Calculated properties

[r2SCAN molecular dynamics] H-passivated Si(100)-2×1 (one H on every dimer atom) after an uptake of 5.1 HCl/nm², recoil ejection of Cl from the surface, kick along the outward normal to the Cl atom, which has 1 Cl-Si bond to the surface and is outermost, 1.18 nm² cell at 0 K, one trajectory after a recoil of 4.585 eV, the departing fragment being the kicked atoms with any ligands that hung on them, less any that have broken away: m_sph of the departing fragment at t = 297.62 fs = 0.11 μ_B, m_sph of the departing fragment at t = 471.42 fs = 0.10 μ_B
[r2SCAN molecular dynamics] fluorinated α-Al2O3(0001), with 15.3 bridging F per nm², then modified (O replaced by 2 F: 0.7 per nm²), recoil ejection of AlF from the surface, 13.75 eV recoil along the outward surface normal applied to AlF as a unit, bridging ligands included, 2 Al-O, 3 Al-F and 1 F-Al surface bonds, Al 3.50 Å beneath the topmost atom, 1.37 nm² supercell, T = 0 K, single MD trajectory, fragment taken as the kicked atoms with any ligands carried along, less any that detached (remark: may be off, as the trajectory didn't conserve energy well): m_sph of the departing fragment at t = 81.6 fs = 0.00 μ_B, m_sph of the departing fragment at t = 102.02 fs = 0.00 μ_B, m_sph of the departing fragment at t = 131.64 fs = 0.00 μ_B, m_sph of the departing fragment at t = 165.58 fs = 0.00 μ_B, m_sph of the departing fragment at t = 365.52 fs = 0.00 μ_B
[r2SCAN molecular dynamics] hydroxylated m-HfO2 (-111) with 2.3/nm² terminal OH and 2.3/nm² bridging OH, subsequently modified by replacing OH with Br (3.1/nm²), recoil ejection of HfBr from the surface, 23.82 eV recoil along the outward surface normal applied to HfBr as a unit, bridging ligands included, 5 Hf-O, 1 Hf-Br and 1 Br-Hf surface bonds, Hf 2.05 Å beneath the topmost atom, 1.31 nm² supercell, T = 0 K, single MD trajectory, fragment taken as the kicked atoms with any ligands carried along, less any that detached: m_sph of the departing fragment at t = 127.3 fs = 0.00 μ_B, m_sph of the departing fragment at t = 182.8 fs = 0.00 μ_B, m_sph of the departing fragment at t = 238.3 fs = 0.00 μ_B, m_sph of the departing fragment at t = 284.8 fs = 0.00 μ_B
[r2SCAN molecular dynamics] surface obtained by adding 7.3 Cl atoms per nm² to bare Al(111), recoil ejection of AlCl2 from the surface, simulated at 0 K in a 0.83 nm² cell, one trajectory: AlCl2 (2 Al-Cl bonds to the surface, Al 2.07 Å below the highest atom) kicked as a whole along the outward normal with 6.847 eV, the departing fragment being the kicked atoms plus any ligands held on them, less any that have broken away (remark: the fragment may still share charge with the slab where its flight was stopped): m_sph of the departing fragment at t = 14.95 fs = 0.00 μ_B, m_sph of the departing fragment at t = 29.46 fs = 0.00 μ_B, m_sph of the departing fragment at t = 48.85 fs = 0.00 μ_B, m_sph of the departing fragment at t = 71.98 fs = 0.00 μ_B, m_sph of the departing fragment at t = 113.08 fs = 0.00 μ_B